At the dielectric-dependent r2SCAN hybrid on r2SCAN geometries level, Cu_Al substitutional defect at a 90° Shockley partial with As core in AlAs (aluminium arsenide) (F-43m) (Burgers vector 1/6⟨112⟩, line along ⟨110⟩, glide plane (111), core structure: glide set, with the double-period reconstruction, one defect per 16.1 Å of line) (remark: the same calculation in r2SCAN missed its lab check in Si; includes the potential of a charged line, which depends on the cell) shows a binding energy to the dislocation (positive = attractive) for a mid-gap Fermi level, charge state -2 at the core and -1 in the bulk of 1.39 eV. According to optB88-vdW//rev-vdW-DF2, the reaction Ru(tmm)(CO)3* → Ru(CO)3* + tmm* on Ru(10-15) precovered with 8.9 O per nm² (1.69 nm² cell, tmm: trimethylenemethane) (remark: the same calculation in rev-vdW-DF2 missed its lab check on clean surfaces' barriers; the layer rearranges into a higher form than its reference, and a lower one may exist; an adsorbed state may be short-lived; the layer has a lower arrangement that the search missed; the search may have missed a lower arrangement of the layer) has an E_TS − E_IS, with the adsorbed reactant as initial state of 1.04 eV. At the RPBE at r2SCAN's lattice level, the Mg_Si defect in 4H-carborundum (4H stacking, defect charge -1, approximate C3v local symmetry) shows a mean Mg–C distance over 3 neighbors of the defect Mg atom in a 96-site cell with one k-point of 2.079 Å. At the PBEsol level, the band of the Ga-O stretch of O bonded to Al, Ga and In (mixed with the symmetric In-O stretch of O bonded to Al, Ga and In; one mode per cell) at the reacting site after the step O-H* + O-AlMe2* → (O)2AlMe* + CH4 (earlier: AlMe3 monomer binds at O-H and loses Me as CH4) on amorphous InGaZnO4 slab bearing 6.9 OH per square nanometer of surface (in-plane cell area of 1.2 nm²) (remark: not checked against measurements; one small patch, and a learned potential made the glass; another conformer than in r2SCAN+rVV10; the product may have lower forms; rough, from few k-points) shows an integrated IR absorption intensity per cell, summed over both in-plane polarisations of 69 km/mol. At the r2SCAN level, a V_O–H pair near the monoclinic HfO2(001)/amorphous SiO2 heterointerface (within monoclinic HfO2, 0.8 Å away from interface no. 2) (remark: one site in one model; the defect moves or rebonds away from this site; the passivant doesn't stay bonded at the defect; includes a wider rearrangement of the stack; not checked against measurements) shows a binding energy E_b referenced to an isolated H atom, positive for a bound state, with the defect charge unchanged at +2 of 1.38 eV. According to r2SCAN on r2SCAN+rVV10 geometries, an O atom (bonded to Mo, and to Ga of the surface) of intact adsorbed MoO2Cl2 on clean (110)-oriented In0.5Ga0.5As surface (surface concentration Γ = 0.69 nm⁻²) (remark: the alloy is an ordered stand-in; less sure, as electrons probably drifted into a level that the hole pulls down) has a final-state Bader charge of O, including the core-hole charge of -0.67 e and an extra electrons in the adsorbate's Bader volumes with the core hole relative to the ground state (overestimate of charge transfer) of 0.55. According to r2SCAN, interstitial O at the Σ7 (21-30) twin boundary in WC-type TaN (best interstitial site found, one segregated atom per 0.90 nm² of boundary plane) (remark: not checked against measurements) has an energy change on segregation from an interstitial site in bulk TaN (negative if energetically favourable) of -4.00 eV. According to BEEF-vdW on rescaled rev-vdW-DF2 geometries, Sb in place of one Al atom 2.9 Å below the Al-terminated NiAl(100) surface (remark: the same calculation in rev-vdW-DF2 missed its lab check on pure metals; the clean slab may be magnetic) has a ΔE_sub (Sb from SbH3(g) − 3/2 H2(g), Al to Al(s)) of 0.79 eV.